Q: What does PBEsol ΔSCF on r2SCAN+rVV10 geometries give for a surface Al atom (bonded to 6 Ru and 4 Al, and to Hf of the adsorbate; 0.1 Å above the adsorbate-free surface's top heavy atom) beside intact adsorbed HfCp(NMe2)3 on bare RuAl(110) (coverage 1.00 per nm²) (remark: its lab check passed, but had no case like this; partly dissociated, with a bond stretched by over 18%; at best metastable, as a reacted form is lower)?
A: The core-level Al 2p3/2 binding-energy shift (relative to the substrate's own line) is 0.46 eV.